[PBE] CsRbTl2Bi4O8 (No. 5): E_mix (ref. RbTlBi2O4 and CsTlBi2O4, both C2) = 1.512 meV per atom